DFT results

crystal; symmetry; method; result
C11H18O3; P21; r2SCAN+rVV10 shifted to the HSE06 gap; "refractive index n at 12° from [100] (λ = 589 nm) 1.55; refractive index along the b axis at 589 nm 1.59; principal index of refraction at λ = 589 nm with vibration direction 13° from c 1.66"
C5H18CeClO10; P-1, No. 2; r2SCAN+rVV10 shifted to the HSE06 gap; "589 nm refractive index along an indicatrix axis inclined at 13° to b 1.51; refractive index n at 13° from [100] (λ = 589 nm) 1.53; principal index of refraction at λ = 589 nm with vibration direction 37° from c 1.57"